formula & symmetry & case & method & remark & result \\
\hline
luzonite Ga$_{0.75}$Al$_{0.25}$As & P-43m & Ca on the Ga site, atomically ordered alloy & DFT-HSE06 & not checked against measurements & highest stable charge q 0.00 e; lower limit of the stable charge states -1 e \\
a-HfO$_2$/a-InGa$_3$Zn$_2$O$_8$ stack & - & O atom (bonded to 1 H at 1.00 Å, 1 Ga at 1.87 Å and 1 In at 2.13 Å; bonded to the added H; 2.5 Å into the amorphous InGa3Zn2O8 from the interface) at a Ga vacancy with added H (charge -2; 3.0 Å into the amorphous InGa3Zn2O8 from the interface) in a stack & PBEsol ΔSCF on HSE06 geometries & atoms' shifts narrowly missed their lab check; one small model of the interface; includes a wider rearrangement of the stack; an unsure alignment & O 1s chemical shift from the average binding energy in the bulk-like region of the amorphous InGa$_3$Zn$_2$O$_8$ in the absence of the defect 0.68 eV; O 1s initial-state shift with respect to the average binding energy in the interior of the amorphous InGa$_3$Zn$_2$O$_8$ without the defect 0.12 eV; final-state contribution to the O 1s core-level shift relative to the mean line inside defect-free amorphous InGa$_3$Zn$_2$O$_8$ 0.56 eV \\